Computed values

Calculations on the V_Br⁰ defect (site 2 of 2) in PtBr₂I₂ (P-1, triclinic) (30 atoms per supercell, pure elements as reference) with DFT (LDA) (remark: doubtful: it includes the strain energy of another functional's geometry) yield a formation enthalpy of 1.53 eV.

With DFT (LDA), we obtain for ZrAg₂In (P4mm, tetragonal) a mean density of states in a window of roughly ±0.2 eV centred on EF of 0.626 states/eV per atom and an avg. Fermi velocity vF of 4.672 10⁵ m/s.

Calculations on SrB₂C₂ (I4/mcm, tetragonal) with DFT-r2SCAN yield a hole effective mass mh* harmonically averaged over directions of 0.513 m_0.

With DFT-r2SCAN, we obtain for Mg₂RhAu (Fm-3m, cubic) a mean density of states in a window of roughly ±0.2 eV centred on EF of 0.467 states/eV per atom and an avg. Fermi velocity vF of 6.178 10⁵ m/s.

Calculations on MnCu₄S₅ (I-4, tetragonal) with MACE-MPA-0 (machine-learned potential) yield a lowest optical phonon frequency at Γ (imaginary shown as negative) of 75.65 cm⁻¹.

With DFT-r2SCAN, we obtain for the V_Sc⁰ defect (next to 3 C) in Sc₈C₃Se₄O (R-3m, rhombohedral) (32 atoms per supercell, pure elements as reference) a formation enthalpy of 4.94 eV.

Calculations on the Ga_Pt defect in MgScPtCu (F-43m, cubic) (1 out of 8) with optB88-vdW yield a mean density of states in a window of roughly ±0.4 eV centred on EF of 0.534 states/eV per atom.

With r²SCAN+D3(BJ), we obtain for Sc₂TiGa₉ (P4/mmm, tetragonal) a mean density of states in a window of roughly ±0.4 eV centred on EF of 0.366 states/eV per atom.

With DFT-HSE06, we obtain for a (110) slab of MgAu₂Bi (P4/mmm, tetragonal) (film 4.8 angstroms in thickness) a theoretical bandgap energy of 0.00 eV.

Calculations on EuBrI (Pnma, orthorhombic) with DD-RSH-CAM yield a theoretical width of the largest electronic gap close to EF of 4.355 eV, a theoretical energy gap between occupied and unoccupied states of 4.355 eV and a maximum local spin moment of 7.002 μ_B.

With DFT-r2SCAN, we obtain for a (100) slab of perovskite lanthanum titanium trioxide (Pnma, orthorhombic) (film 5.6 angstroms in thickness) a surface formation energy of 1.25 J m⁻².

Calculations on Zr₂Pt₂GeSi (R3m, rhombohedral) with MACE-MPA-0 (machine-learned potential) yield a volume per atom of 19.5 Å³/atom.